formula; space group; system; method; remark; result
Ta6SnAu; #200; -; LDA; doubtful: it includes the strain energy of another functional's geometry; mixing energy relative to Ta3Sn and Ta3Au in the Pm-3n structure 30.66 meV/atom
AlB2 (11-20) surface; #191; t_film = 6.0 Å; r2SCAN; -; electronic DOS in a window of about ±0.2 eV centered on the Fermi energy 0.226 states/eV per atom
Sc2Pd9Te; #123; Se dopant on a Te site (SeTe), site fraction 1/4; HSE06; -; electronic DOS in a window of about ±0.4 eV centered on the Fermi energy 0.322 states/eV per atom
NiAu4Ag; P4/mmm; neutral He interstitial, 24-atom cell, from the pure elements; PET-OMAD-S (machine-learned potential); -; formation enthalpy 4.06 eV
gamma-CuI; -; Se dopant on an I site (SeI), site fraction 1/16; r2SCAN; -; "lattice constant a 5.985 Å; ⟨d⟩ from the doped site to its 4 NNs 2.324 Å; relative change in mean atomic volume -1.731 %"
MgZr3 (100) surface; #59; t_film = 10.3 Å; LDA; -; work function φ 4.31 eV
Hf3NbAl2; #164; -; r2SCAN; -; electronic DOS in a window of about ±0.4 eV centered on the Fermi energy 0.750 states/eV per atom
Cd5S2Se3 (100) surface; #5; t_film = 9.5 Å; HSE06; -; "mean distance to the closest neighbouring atom 2.467 Å; film thickness measured between the outermost atomic centers 9.097 Å; minimum atomic pair distance r_min 2.337 Å"
FeCoPd2; I4/mmm; (100) surface, 3.7 Å film; LDA; doubtful: it includes the strain energy of another functional's geometry; surface energy per unit area 2.42 J m-2
PbFe2SnO6 (010) surface; #31; t_film = 11.0 Å; PBEsol; not the ground state; work function φ 4.39 eV
LaScTiIr2; I-4m2; -; TM; -; electronic DOS in a window of about ±0.2 eV centered on the Fermi energy 0.940 states/eV per atom
LiSr3IrO6; #167; -; r²SCAN+rVV10; -; "electronic DOS in a window of about ±0.4 eV centered on the Fermi energy 0.308 states/eV per atom; spin polarization around the Fermi energy -93.82 %; largest atomic spin magnetic moment 0.953 μ_B"
Cs2Ca2H2Cl3F; Fmmm; -; r2SCAN; -; incompressibility 30 GPa
In3AlN3P; P3m1; -; LDA; -; electronic DOS in a window of about ±0.4 eV centered on the Fermi energy 0.089 states/eV per atom
YCu4Ga6; P-6m2; Si substituting for Ga (12-fold site), 5.56% Si; r2SCAN; -; "lattice constant a 7.005 Å; c-axis length 3.953 Å; ⟨d⟩ from the doped site to its 12 NNs 2.789 Å; relative change in mean atomic volume -0.299 %"
Sr3Sn2O7; #63; C dopant on an O site (CO) (site 1 of 4), site fraction 1/14; HSE06; -; "computed maximum gap around the Fermi energy 2.413 eV; computed occupied-unoccupied gap 2.413 eV; net spin magnetisation per cell 2 μ_B; largest atomic spin magnetic moment 1.240 μ_B"
Co2Pd2Ni3; #44; -; SevenNet-0 (machine-learned potential); -; cell volume per atom 12.3 Å³ per atom
ZrTe5; #63; Sn dopant on a Zr site (SnZr), site fraction 1/6; HSE06+D3(BJ); doubtful; energy of substitution 4.69 eV
full-Heusler ScAu2Al; -; Pb dopant on an Al site (PbAl), site fraction 1/8; HSE06; doubtful: it includes the strain energy of another functional's geometry; energy of substitution 0.97 eV
CrFe3Sb4 (10-10) surface; #164; t_film = 10.2 Å; PBEsol; -; total magnetic moment per atom 0.88 Bohr magnetons per atom
Ba2PtSi (11-20) surface; #160; t_film = 4.3 Å; r²SCAN+SOC; doubtful; electronic DOS in a window of about ±0.2 eV centered on the Fermi energy 0.876 states/eV per atom
Ni4ZrTi3; #139; -; EAM (force field); doubtful: the cell and its end members may not have kept one structure; mixing energy relative to NiTi and NiZr in the I4/mmm structure -32.75 meV/atom
MgAu3Zn4; C2/m; (010) surface, 3.6 Å film; PBEsol; doubtful; electronic DOS in a window of about ±0.2 eV centered on the Fermi energy 0.349 states/eV per atom
Ba2Ir2SnSi; P4mm; -; vdW-DF-C09; -; electronic DOS in a window of about ±0.4 eV centered on the Fermi energy 0.565 states/eV per atom